We ran PBEsol on r²SCAN geometries on Ag_B in hafnium diboride (#191) (chemical potentials bounded by the elemental phases or spontaneous vacancy formation, competing compounds not considered) (remark: not checked against measurements; may not be converged with the cell's size) and found that its solution energy of Ag under Hf-rich conditions, relative to bulk Ag is 4.25 eV and its solution energy of Ag under B-rich conditions, relative to bulk Ag is 5.86 eV. We ran rev-vdW-DF2 on MoOF4 on Si/Mo(110) at an Si precoverage of 10.7 atoms/nm² (surface cell area 1.12 nm²) and found that its Bader charge on the adsorbate (net) is -0.84 e, its adsorption-induced work function change is 0.54 eV and its top harmonic vibrational frequency of the adsorbed species is 1027 cm-1. We ran BEEF-vdW + harmonic transition-state theory on rescaled rev-vdW-DF2 geometries and vibrations on penetration of atomic phosphorus into the silicon-terminated (021) surface of ZrSi2 (c < a < b setting, P at 1.6 nm⁻², most stable surface site → most stable subsurface site ≤ 2.58 Å deep) (remark: not checked against measurements; rough, as the saddle is mainly a motion of other atoms; the saddle leads to a state with a displaced host atom) and found that its lg(k/s⁻¹) at 200 °C is -31.0, its lg(k/s⁻¹) at 300 °C is -23.4 and its lg(k/s⁻¹) at 400 °C is -18.1. We ran HSE06 on F_O in amorphous In-Ga-Zn-O (In:Ga:Zn = 5:1:6) (remark: a learned potential made the glass; not checked against measurements; a lower hop is often missed; one hop doesn't show how mobile it is) and found that its σ(Ea) over sites, lowest single hop of F, q = +1 is 0.56 eV. When a Zn atom (bonded to 4 O; 3.46 Å from the defect) at an O vacancy holding one H (charge +1; as H on metal; the missing O was bonded to 2 In and 2 Zn; nearest metals Zn at 1.8 Å, In at 2.0 Å, In at 2.5 Å, Zn at 2.7 Å and In at 3.5 Å) in non-crystalline In–Ga–Zn oxide with [In]:[Ga]:[Zn] = 2:1:3 is calculated with LAK on r²SCAN geometries (remark: such values missed their lab check; a learned potential made the glass), the ⁶⁷Zn NMR quadrupolar coupling parameter C_Q is -15.5 MHz. We ran RPBE//rev-vdW-DF2 on CH3CH2OH* → CH2CH2OH* + H* on acac-precovered Ir(111) (3.1 acac/nm²) (1.61 nm² cell, acac: acetylacetonate) (remark: the layer has a lower arrangement that the search missed; the layer rearranges into a higher form than its reference, and a lower one may exist; the search may have missed a lower arrangement of the layer; the clean surface's cell may differ in width) and found that its TS energy shift, covered minus clean surface, gas-referenced is 1.48 eV. When the reaction Ga(Me2amd)2* + F* + H(Me2amd)(g) → Ga(Me2amd)3* + HF(g) (Me2amd = N,N'-dimethylacetamidinate) at a top Ga atom (originally bonded to 3 N and 3 F) on GaN(0001) with F:Ga(top) = 3:4 (1.40 nm² surface cell) is calculated with HSE06-D3(BJ)//r²SCAN+rVV10 (remark: not checked against measurements; a state may be metastable; the polar slab has an unscreened field), the ΔE_uptake of the ligand is 0.13 eV. When an additional gold atom in the amorphous TiB2 matrix (inserted into the largest voids, then relaxed, average over sites) is calculated with r2SCAN (remark: this method missed its lab check; a learned potential made the glass; the glass settled further at some sites; some hops end in hardly any well; single hops understate the barrier to diffusion), the min Em (single hop) is 2.38 eV and the E_sol(TS) of the lowest-barrier hop, ref. bulk Au is 3.37 eV. When a vacancy of Se in zinc-blende ZnSe (F-43m) (charge +2, atom: Zn with 3 Se at 2.37 Å, 3.1 Å from the defect) is calculated with HSE06 ΔSCF on r²SCAN geometries (remark: such values missed their lab check, which had only other elements), the change in zinc 2p binding energy from its perfect-crystal value is 1.24 eV. When a Ga atom (neighbours O at 1.84, 1.85 and 1.87 Å; H at 1.58 Å; nearest metal Ga at 2.90 Å; 1.58 Å from the defect) at an O vacancy with one H 3.0 Å away (charge -1; as H on metal; the missing O was bonded to 3 Ga; the metals nearest to the vacant site are Ga at 1.4 Å, Ga at 1.7 Å, Ga at 2.2 Å, Ga at 3.5 Å and Ga at 3.5 Å) in amorphous In-Ga oxide (In:Ga = 1:5) is calculated with HSE06 ΔSCF on r²SCAN geometries (remark: not checked against measurements; a learned potential made the glass; metals trap two of the electrons, and in HSE06 such forms are almost never as stable as charge +1; includes a lasting rearrangement of the glass; without the cell's charged background, about 0.2 eV higher per unit of positive charge), the ΔEB(Ga 2p) with respect to the pristine-film Ga average is -0.15 eV. We ran binary-encounter-Bethe (BEB) theory on G0W0 levels//ωB97X-D3(BJ) on gaseous MoOCl4 (name: tetrachlorooxomolybdenum) (remark: not checked against measurements) and found that its peak value of the total electron ionisation cross-section Q_ion is 19.2 Å² and its E(σ_max) for electron-impact ionization is 72 eV. We ran r²SCAN with HSE06 band edges on Ir on Cd's site in zinc-blende CdS (F-43m) (with the pure elements as reservoirs) (remark: not checked against measurements) and found that its defect formation energy E^f for a mid-gap Fermi level is 3.33 eV and its energetically most favorable charge state, Fermi level halfway between VBM and CBM is 1 e. We ran HSE06 on Se on O's site in HfZrO4 (Cmmm) (on the 4j site with 2 Hf + 1 Zr neighbours at a mean 2.10 Å) (remark: a further charge may be stable) and found that its maximum stable charge state, q_max is 6 e and its lowest stable charge state q is 0.00 e. When the band of the antisymmetric Ru-C stretch of C bonded to O and Ru (one mode per cell) at the reacting site after the step O-Ru(C5H5)(CO)2* + H2O → O-Ru(OH)(CO)2* + CpH (earlier: RuCpEt(CO)2 binds at O-H and loses Et as C2H6) on alpha-cristobalite SiO2 (101) surface carrying 4.9 × 10¹⁴ single silanols/cm² (cell area 1.6 nm²) is calculated with r²SCAN+rVV10 (remark: not checked against measurements; the product may have lower forms; less sure, as it couples to atoms that were held), the absolute IR intensity A per cell (E-field perpendicular to the surface) is 0.6 km/mol. We ran r²SCAN+rVV10 on Al/Nb co-doped orthorhombic Pbcn HfO2 with 6.25% Al and 6.25% Nb on the cation sites (lattice-matched to the polar phase's (001) plane under -2% biaxial strain, own minimum-energy orientation, cation disorder from a single Hf28Al2Nb2O64 SQS) and found that its effective CN of O is 2.9 and its mean bond distance of O to its bonded neighbours is 2.059 Å. We ran harmonic transition-state theory on rev-vdW-DF2 on formation of cyclo[C(O)CCHCHCHCCHCH]* and H* from cyclo[C(O)CCH2CHCHCCHCH]* on the Rh(100) facet (remark: this method missed its lab check on barriers) and found that its log10 of the forward rate coefficient in s⁻¹ at 200 °C is 6.6, its log10 of the forward rate coefficient in s⁻¹ at 300 °C is 7.8, its log10 of the forward rate coefficient in s⁻¹ at 400 °C is 8.7 and its log10 of the reverse rate constant in s⁻¹ at 300 °C, per site at unit coverages is 5.5.